r²SCAN ΔSCF on r²SCAN+rVV10 geometries predicts that a Mo atom (in MoO2; bonded to 2 O, and to 9 Al of the surface) of the adsorbed product of the step MoO2Cl* → MoO2* + Cl* (earlier: MoO2Cl2 dissociates at its bond to Cl) on bare Al(111) (coverage 0.91 per nm²) (remark: its lab check passed, but had no case like this; its calibration, in a metal, may not carry over; the product may have lower forms; less sure for a transition metal in a compound) has a core-level Mo 3d5/2 binding energy (from the Fermi level, calibrated to one measured line) of 227.35 eV.